Calculated properties

We ran PET-OMat-S (machine-learned potential) on Sc6CoNi [Pmmm] and found that its atomic volume is 20.3 Å³/atom.

When LiTiPb2O6 [R3] (+1.5% axial strain in the [1-100] direction) is calculated with DFT-r2SCAN, the atomic volume is 12.7 Å³/atom.

We ran DFT-PBEsol on rhombohedral B13C2 and found that its atomic volume is 7.4 Å³/atom.

We ran DFT-HSE06 on Ru3Sn4 [R-3m] and found that its atomic volume is 18.1 Å³/atom.